DFT-r2SCAN gives Sr₂Au₃Ga₄Bi [P4̄m2] a first-neighbor distance r(Au–Ga) of 2.52 Å, a first-neighbor distance r(Ga–Bi) of 2.83 Å and a first-neighbor distance r(Sr–Ga) of 3.44 Å.